Calculated properties

* NbW$_{2}$Mo$_{8}$ [C2/m, #12], (100)-oriented surface, film thickness 5.6 Å: r²SCAN average distance from each atom to its closest neighbor 2.555 Å, separation of the film's two opposite outermost atomic planes 4.664 Å, minimum interatomic distance 2.532 Å
* Ba$_{2}$LaAu [P4mm, #99], (110)-oriented surface, film thickness 13.8 Å: r²SCAN average distance from each atom to its closest neighbor 3.425 Å, separation of the film's two opposite outermost atomic planes 12.29 Å, minimum interatomic distance 2.963 Å
* RuZn3 [I4/mmm], (100) surface, 5.6 Å film: r²SCAN average distance from each atom to its closest neighbor 2.574 Å, separation of the film's two opposite outermost atomic planes 4.415 Å, minimum interatomic distance 2.527 Å
* AgCu3 [Imma], (001) surface, 14.8 Å film: r²SCAN average distance from each atom to its closest neighbor 2.541 Å, separation of the film's two opposite outermost atomic planes 13.06 Å, minimum interatomic distance 2.469 Å